monoclinic ZrO2, vacancy–Ta complex (V_{O}–Ta_{Zr}), most stable configuration of each charge state by r2SCAN (remark: the supercell may bias an open shell's anisotropy; not checked against measurements) -> lowest principal value of the force dipole tensor at defect charge q = 0 (positive when it dilates the crystal) -6.8 eV, middle principal value of the elastic dipole tensor Pij at q = 0 (positive = expands the crystal) -5.9 eV, P1 in the 0 charge state (elastic dipole principal values ordered P1 ≥ P2 ≥ P3, positive for dilatation of the crystal) -4.5 eV
bare monoclinic HfO2(001), etch step *HfCl + HCl(g) → *HfCl-Cl + H (on 1 O), where Cl is shared with Hf (HCl splitting its H-Cl bond; once the site has reacted with 1 HCl), 1.06 nm² cell by r2SCAN+rVV10 (remark: not checked against measurements; other bonds change too; the surface is metastable, as it has a lower form) -> reaction energy of the same dissociation from separated reactants to the lowest-energy product found (bonding may differ from the equation) -1.53 eV